HSE06 run on polar orthorhombic hafnium dioxide [#29], defect pair of nitrogen on the oxygen site and an oxygen vacancy defect (N_{O}–Vac_{O}), ground-state structure at each charge state q (remark: the supercell may bias an open shell's anisotropy; its two charges lie on unlike sites or axes; a charge isn't stable at this strain; not checked against measurements) finished: ε(0/-1) − E_VBM at +2% biaxial (001) strain = 4.008 eV
HSE06 run on alpha-quartz silicon dioxide [#154], oxygen self-interstitial (O_{i}), ground-state structure at each charge state q (remark: the supercell may bias an open shell's anisotropy; it may have changed its form; not checked against measurements) finished: ε(-1/-2) − E_VBM at +2% biaxial (001) strain = 4.361 eV